First-principles data

InNSc₂Y (P4/mmm, tetragonal)
functional: DFT (LDA)
remark: doubtful: it includes the strain energy of another functional's geometry
mixing enthalpy with respect to Pm3̄m Sc₃InN and Pm3̄m Y₃InN: 28.76 meV per atom